Calculated properties

formula  space group  system  method  remark  result
a-In-Zn-O (In:Zn = 2:1) containing an H_i defect  -  mean of the samples  DD-PBE0 + transition-state theory with r2SCAN prefactors  a learned potential made the glass; the activation energy is too high, to judge by measurements  diffusion activation energy of the defect (charge state +1, 100–400 °C) 1.30 eV
SnTaS2  P63/mmc  r2SCAN structure  LAK  -  resistivity–mean free path product for transport along a, constant-λ approximation 17.5 ×10⁻¹⁶ Ω m²; c-axis ρ₀λ figure of merit in the constant-mean-free-path approximation 63.6 ×10⁻¹⁶ Ω m²; ρ_0λ from the directionally averaged conductivity in the constant-mean-free-path approximation 23.0 ×10⁻¹⁶ Ω m²
tetragonal rutile SnO₂  -  substitutional Li on the Sn site (LiSn)  r2SCAN with HSE06 band edges  such peaks were too low in GaN  peak photon energy emitted if hole capture by the -2 charge state is radiative 1.21 eV
gas-phase dissociative electron attachment e⁻ + InCl(NMe3) → In(NMe3)⁻ + Cl  -  -  r2SCAN-D4//ωB97X-D3(BJ)  not checked against measurements  thermochemical threshold E_th(0 K) 4.39 eV
clean Cu(111) surface  -  C atom (bonded to 3 H and Si; one of 2 alike) of intact adsorbed SiMe2(NMe2)2, 1.14 nm⁻² coverage  r2SCAN on r2SCAN+rVV10 geometries  -  Bader charge on C in the ground state -0.80 e; full span of initial-state C 1s XPS shifts within the set of like atoms (highest − lowest) 0.18 eV
gaseous CF2BrCF2Br  -  name: 1,2-dibromotetrafluoroethane  PBE0-D3(BJ)//ωB97X-D3(BJ)  not checked against measurements  electron affinity (adiabatic) 1.41 eV; vertical photodetachment energy of the anion 3.08 eV
the gas-phase ion-pair formation e⁻ + TaF3(OH) → TaF3⁺ + OH⁻ + e⁻  -  -  r2SCAN-D4//ωB97X-D3(BJ)  not checked against measurements  thermochemical threshold E_th(0 K) 11.29 eV
a-In–Ga–Zn–O with cation ratio In:Ga:Zn = 1:2:1  -  Zn atom (bonded to 5 O; 3.44 Å from the defect) at an O vacancy (charge 0; the missing O was bonded to 2 Ga and 1 Zn; nearest metals Ga at 1.5 Å, Ga at 1.6 Å, Zn at 2.1 Å, Zn at 3.4 Å and Ga at 3.5 Å)  r²SCAN  not checked against measurements; a learned potential made the glass; with the core hole its sign may differ  Zn 1s binding energy shift without final-state effects, relative to the Zn average in the defect-free film -0.20 eV; Zn 1s binding energy shift in the initial-state approximation, relative to the same atom without the defect -0.02 eV
fluorite-type CoSi₂  -  geometry optimized at the r²SCAN level  HSE06 + Boltzmann transport with a constant mean free path  not checked against measurements  transverse orbital magnetoresistance ratio averaged over three axes for field times mean free path of 100 T nm 0.17 %; transverse orbital magnetoresistance ratio averaged over three axes for field times mean free path of 1000 T nm 6.6 %; longitudinal orbital MR (three-axis average, field × mean free path = 100 T nm) 0.13 %; longitudinal orbital MR (three-axis average, field × mean free path = 1000 T nm) 4.6 %
polar o-HfO₂ with 12.5% of the cations replaced by Sc and 3.12% of the O sites left vacant as compensation  -  (001) thin film under +2% epitaxial strain, equal biaxial, one Hf₂₈Sc₄O₆₂ SQS supercell, single-domain, Cartesian 1 along the longest lattice vector of the polar cell, 3 along +P with fluorite as the zero of polarization  DFT-LDA  not checked against measurements  elastic modulus C11 314 GPa; elastic modulus C22 369 GPa; elastic modulus C33 357 GPa; elastic modulus C23 116 GPa; elastic modulus C13 99 GPa; elastic modulus C12 105 GPa
clean Ru(0001) vs. amorphous SiO₂ with 4.1 OH/nm²  -  initial uptake of (ethylcyclopentadienyl)(pyrrolyl)ruthenium after the inhibitor aniline (100 Pa; a full layer wherever it stays), precursor gas at 10 Pa  transition-state theory on optB88-vdW//r2SCAN+rVV10 (no better than guessing on published processes)  r2SCAN+rVV10 missed its lab check on sticking probabilities; first steps on ideal surfaces, not a film's selectivity; one patch of a glass that a learned potential made; the limits are for a further step that takes 1 s or no time; the slab has a lower form; this approach missed its lab check on selectivity; uptake on Ru(0001) may be too high; uptake on SiO2 is rough  lower limit of log10 of the uptake-rate ratio Ru(0001)/SiO₂ at 250 °C 0.0; upper limit of the common logarithm of the uptake rate on Ru(0001) divided by that on SiO₂, 250 °C 2.4
beta-Si₃N₄  P6₃/m, #176  substitutional O on the N site (ON), N sublattice position coordinated by 3 Si atoms, mean separation 1.73 Å, total spin magnetization 1 μB (charge state 0), 0 μB (charge state -1)  HSE  one charge is never the lowest (negative U); such energies were too low in their lab check  classical (Franck-Condon) emission energy for radiative electron capture at charge 0 0.74 eV; Franck-Condon photoionization energy for electron release from charge -1 3.28 eV; photon energy of vertical emission on hole capture at charge -1, if radiative 2.49 eV; vertical photoionization energy for hole emission from charge state 0 5.03 eV
layered hexagonal (held flat) Al0.67Sc0.33N with Ge on 12.5% of the cation sites and compensating vacancies on 4.17% of the cation sites  -  stress-free, one quasi-random Al24Sc16Ge6N48 cell  r2SCAN+rVV10  -  effective coordination number (ECN) of N 4.2; mean bond length around N 2.002 angstrom
brookite TiO₂(100) (Pbca, free-standing slab, 2 cation layers)  -  clean slab, indexed to a 9.2 × 5.4 × 5.1 Å bulk cell  PBEsol on r2SCAN+rVV10 geometries  not checked against measurements; the film left that phase as it relaxed, and what it became depends on the search  surface excess energy per unit area relative to the parent crystal, averaged over both sides 0.694 J m-2; absolute difference in E_vac between the top and bottom surfaces 0.00 eV
monoclinic P21/c ZrO₂ doped with 3.12% C on the cation sites  -  unstressed, disorder represented by a single Zr₃₁CO₆₄ quasirandom cell  r²SCAN  not checked against measurements  smallest of the three pseudocubic lattice parameters 5.171 angstrom; second-longest pseudocubic lattice parameter 5.206 angstrom; long-axis lattice parameter of the pseudocubic cell 5.342 angstrom
intermetallic Ru₂Al₃  I4/mmm, #139  substitutional Co on the Al site (CoAl), 4e sublattice of Al  r²SCAN  not checked against measurements  ΔE_f relative to the most stable Co site (Ru-rich limit set by E_f = 0 for a native defect) 0.00 eV; ΔE_f relative to the most stable Co site (Al-rich limit set by E_f = 0 for a native defect) 2.39 eV; E_f − E_f,min for Co sites at mid-range chemical potentials 0.62 eV
a single Cu adatom on Ge(100)-(2×1), with one H on each dimer atom  -  -  transition-state theory on PBEsol with r2SCAN+rVV10's prefactor  the same calculation in r2SCAN+rVV10 missed its lab check on barriers; a lower route may have been missed; a lower site may have been missed; the adatom is metastable, as it's lower once it enters or rearranges the surface; the prefactor is assumed, and may be tenfold off  single-path hopping rate in the most favourable direction at 25 °C 1600 s⁻¹; single-path hopping rate in the most favourable direction at 100 °C 110000 s⁻¹; single-path hopping rate in the most favourable direction at 250 °C 1.3e+07 s⁻¹; single-path hopping rate in the most favourable direction at 400 °C 1.8e+08 s⁻¹
cyclo-C(C)CHCHC(CC)CHCH adsorbed on Ru(0001)  -  -  optB88-vdW//rev-vdW-DF2  the same calculation in rev-vdW-DF2 missed its lab check  energy of formation from CH₄(g) and H₂(g) 9.28 eV
hydroxylated α-Al₂O₃(0001) surface with 15.3 bridging OH groups per nm²  -  O atom (in CH3O3S, which has no bond to the surface; bonded to S; accepting an H bond from O; one of 2 alike) of reacted MeSO3H (split into CH3O3S (with no bond to the surface) and H (on O)), 0.73 nm⁻² coverage  r2SCAN ΔSCF on r2SCAN+rVV10 geometries  its lab check passed, but had no case like this; other products may be lower  O 1s core-electron binding energy (CEBE) from the adsorbate-free substrate's vacuum level on a scale anchored to one measured line 535.89 eV; O 1s relative binding energy (substrate line set to zero) 1.65 eV; O 1s CLS in the initial-state approximation, relative to the substrate peak 0.98 eV; final-state term of ΔE_B(O 1s) relative to the substrate peak 0.67 eV
a free-standing (110) film of 4 cation layers cut from tetragonal (P42/nmc) Hf0.5Zr0.5O2  -  indexed on a 3.6 × 3.6 × 5.2 Å cell, Hf and Zr in alternate planes, with 2 H2O taken up on each face per 26 Å² cell  r2SCAN+rVV10  not checked against measurements  longitudinal surface stress along the 5.06 Å edge of the surface cell (negative if compressive) -0.85 N/m; surface stress f_⊥ (perpendicular to the 5.06 Å cell edge, positive for tension) 0.12 N/m; absolute in-plane shear surface stress parallel to the 5.06 Å cell edge 0.01 N/m
bare Ir(111)  -  O atom (in MoO2; bonded to Mo) of the adsorbed product of the step MoO2Cl* → MoO2* + Cl* (earlier: MoO2Cl2 dissociates at its bond to Cl), coverage 0.98 per nm²  PBEsol ΔSCF on r2SCAN+rVV10 geometries  its lab check passed, but had no case like this; the product may have lower forms  O 1s BE (vs. E_F, one-point calibration to experiment) 529.23 eV
amorphous In-Ga oxide (In:Ga = 1:1)  -  O atom (bonded to 4 In at 2.18 to 2.30 Å), defect-free, quenched sample 4  r²SCAN  such values missed their lab check; a learned potential made the glass  ¹⁷O NMR quadrupolar coupling parameter C_Q 4.45 MHz; quadrupolar asymmetry 0.26
O₂ on W(110)  -  -  r2SCAN+rVV10//rev-vdW-DF2  the same calculation in rev-vdW-DF2 missed its lab check on binding energies; some starts fell apart, so it may be short-lived  ΔG of adsorption at 200 °C and a pressure of 10 Pa, harmonic adsorbate model -0.26 eV; ΔG of adsorption at 300 °C and a pressure of 10 Pa, harmonic adsorbate model -0.03 eV; ΔG of adsorption at 400 °C and a pressure of 10 Pa, harmonic adsorbate model 0.19 eV
gas-phase reaction CuCp2 + H2O → CuCp(OH) + CpH  -  -  transition-state theory on ωB97M(2)//PBE0-D3(BJ)  not checked against measurements; the saddle lies below the separated products; the barrier from the reactants' complex may be much higher  log10 k_eff (s⁻¹) per molecule at 100 Pa co-reactant pressure and 200 °C -5.0; log10 k_eff (s⁻¹) per molecule at 100 Pa co-reactant pressure and 300 °C -3.7; log10 k_eff (s⁻¹) per molecule at 100 Pa co-reactant pressure and 400 °C -2.8
intermetallic Al₃Ir  P6₃/mmc, #194  anti-site disordering, LRO parameter 0.75, ordered = 1, random = 0, no phonons, orientation-averaged  LDA + Kubo-Greenwood on PBEsol geometries  not checked against measurements; the perfect host distorts too; the lattice partly rebuilt itself on relaxing  ρ_0 205 μΩ-cm
amorphous SiO₂ surface bearing 4.1 OH groups per nm²  -  reaction O-H* + HfCp(NMe2)3 → O-Hf(C5H5)(NMe2)2* + HNMe2 (HfCp(NMe2)3 = (cyclopentadienyl)tris(dimethylamido)hafnium) at a full inhibitor layer of butanoic acid (bound by nPrCOOH + OH* → C4H7O2* + H2O; 3.4 per nm²), less one molecule per cell,, 1.45 nm² supercell, gas pressure 10 Pa  transition-state theory on rev-vdW-DF2//r2SCAN+rVV10  not checked against measurements; from a constrained structure, not a true saddle; one patch of a glass that a learned potential made; the separated products may be too high; the slab has a lower form; with estimated vibrations  log10 of the net turnover frequency in s⁻¹ at 150 °C, neglecting competing reactions 4.1; log10 of the net turnover frequency in s⁻¹ at 250 °C, neglecting competing reactions 4.1; log10 of the net turnover frequency in s⁻¹ at 350 °C, neglecting competing reactions 3.8
bare Mo(110)  -  reaction Hthd → C11H19O2* + H* (by C-H scission; Hthd = 2,2,6,6-tetramethyl-3,5-heptanedione (enol)), 1.54 nm² cell  rev-vdW-DF2//r2SCAN+rVV10  not checked against measurements  reaction energy from the separated reactants to the adsorbed products, with the surface annealed -2.94 eV
S substituting for Si at the coincidence interface of Pnma NiSi(010) with Ta-terminated WC-type TaN(0001)  -  one solute atom per 1.42 nm², matched at 5:19 surface cells, rotated by 7.4°, TaN strained by 3.5% and -3%  GGA-PBEsol  the same calculation in r2SCAN missed its lab check; an idealized interface, with no sites tried inside the TaN; the fracture surfaces are metastable; the conductor would break within itself first  free-surface minus interface segregation energy per solute atom (Rice-Wang, negative = embrittling), with the solute on the NiSi fracture surface -1.86 eV
amorphous In-Ga-Zn oxide (In:Ga:Zn = 5:1:3)  -  O atom (bonded to 3 In; to 3 In and 1 Ga without the defect; 3.17 Å from the defect) at an O vacancy holding one H (charge +1; as H on metal; the missing O was bonded to 3 In and 1 Zn; nearest metals In at 1.9 Å, In at 2.5 Å, In at 2.5 Å, Zn at 2.6 Å and In at 3.3 Å)  r²SCAN  such values missed their lab check; a learned potential made the glass; includes a lasting rearrangement of the glass  ¹⁷O NMR quadrupolar coupling parameter C_Q 3.36 MHz; quadrupolar asymmetry 0.55
gaseous Mo(iPrCp)2H2  -  name: dihydridobis(isopropylcyclopentadienyl)molybdenum  ωB97M-V//ωB97X-D3(BJ)  not checked against measurements  VIE 6.09 eV; adiabatic ionisation potential (AIP) 5.92 eV
cubic diamond (C)  -  As–vacancy pair (AsC–VC), lowest-energy configuration for each charge state  HSE  -  hydrostatic strain-induced shift in formation energy for charge state q = -1 at ΔV/V = -1.5%, with E_F at the valence band maximum 217 meV; hydrostatic strain-induced shift in formation energy for charge state q = -1 at ΔV/V = +1.5%, with E_F at the valence band maximum -217 meV; ΔE_f at -2% biaxial strain in the (001) plane, lowest-energy defect orientation, q = -1, E_F = E_VBM 347 meV; ΔE_f at +2% biaxial strain in the (001) plane, lowest-energy defect orientation, q = -1, E_F = E_VBM -778 meV; ΔE_form (-1% strain, uniaxial stress ∥ [110], q = -1, E_F at VBM, most stable orientation) -106 meV; ΔE_form (+1% strain, uniaxial stress ∥ [110], q = -1, E_F at VBM, most stable orientation) -363 meV
solid Ag(C9H27Si4)(C11H20N2) (C9H27Si4 has SMILES C[Si](C)(C)[Si-]([Si](C)(C)C)[Si](C)(C)C, C11H20N2 has SMILES CC(C)(C)n1[c-][n+](C(C)(C)C)cc1)  -  P21/c molecular crystal with 4 formula units in the primitive unit cell  r2SCAN-D4//rev-vdW-DF2  the same calculation in rev-vdW-DF2 missed its lab check on differences between like compounds  electronic sublimation energy (no vibrational corrections) 143.0 kJ/mol; sublimation enthalpy at 298 K, estimated as the static lattice energy magnitude minus 2RT 138.1 kJ/mol; D4 dispersion contribution to the static sublimation energy 96.6 kJ/mol